Calculated properties

Rb$_{3}$At$_{2}$IBr$_{3}$Cl$_{3}$ in Cm, no. 8 by DFT (r2SCAN) -> mean electron mass 0.93 electron masses
KLiMg$_{2}$Bi$_{2}$ in P4mm, no. 99 by DFT (PBEsol) -> mean electron mass 0.07 electron masses